[DFT-HSE06] trigonal BaSi2 in P-3m1, -1.2% uniaxial strain along [0001]: wavenumber of the lowest-lying optical phonon at the Brillouin zone centre (negative if imaginary) = 143.6 1/cm
[HSE12] PdAgZnIn in F4̄3m, no. 216: wavenumber of the lowest-lying optical phonon at the Brillouin zone centre (negative if imaginary) = 99.25 1/cm
[DFT-r2SCAN] MoB3 in R-3m, +2.4% biaxial strain in the (0001) plane, other dimensions held: wavenumber of the lowest-lying optical phonon at the Brillouin zone centre (negative if imaginary) = 232.8 1/cm
[SevenNet-l3i5 (machine-learned potential)] Ta6Cr2MoCo3 in Immm: wavenumber of the lowest-lying optical phonon at the Brillouin zone centre (negative if imaginary) = 52.00 1/cm
[DFT-PBEsol] In₃Al₂AsSb₄ in R3m, no. 160, pressurized to 1 GPa: wavenumber of the lowest-lying optical phonon at the Brillouin zone centre (negative if imaginary) = 26.14 1/cm
[DFT-r2SCAN] MgCdSi₂P₄ in I4̄, no. 82, (001)-plane biaxial strain: +2.4%, cell clamped out of plane: wavenumber of the lowest-lying optical phonon at the Brillouin zone centre (negative if imaginary) = 94.35 1/cm
[rVV10] GeNb₃C₃Sn in Pmm2, no. 25, (001)-plane biaxial strain: +1.5%, cell clamped out of plane: wavenumber of the lowest-lying optical phonon at the Brillouin zone centre (negative if imaginary) = 40.70 1/cm
[SevenNet-0 (machine-learned potential)] Hf₂TiN in P6₃/mmc, no. 194: wavenumber of the lowest-lying optical phonon at the Brillouin zone centre (negative if imaginary) = 24.41 1/cm
[DFT-r2SCAN] In2TiF6 in C2/m, +1.5% shear strain between [001] and [010] (remark: doubtful: it relaxed to a cell whose proportions differ from the given one's by over 8%): wavenumber of the lowest-lying optical phonon at the Brillouin zone centre (negative if imaginary) = 25.49 1/cm, one-third of the trace of the high-frequency dielectric tensor = 3.612, mean long-wavelength refractive index = 1.901
[PET-OMAD-S (machine-learned potential)] TiV₂Ga₃ in Cmmm, no. 65, under uniaxial strain of -2.4% in the [010] direction: wavenumber of the lowest-lying optical phonon at the Brillouin zone centre (negative if imaginary) = 160.8 1/cm
[PET-MAD-S 1.6 (machine-learned potential)] Ca₄Cu₂SbAsBi₂ in Cm, no. 8: wavenumber of the lowest-lying optical phonon at the Brillouin zone centre (negative if imaginary) = 46.11 1/cm
[Stillinger-Weber (force field)] Hg₄Zn₃Se₂Te₅ in R3m, no. 160, (112̄0) plane strained biaxially by +0.8%: wavenumber of the lowest-lying optical phonon at the Brillouin zone centre (negative if imaginary) = 19.19 1/cm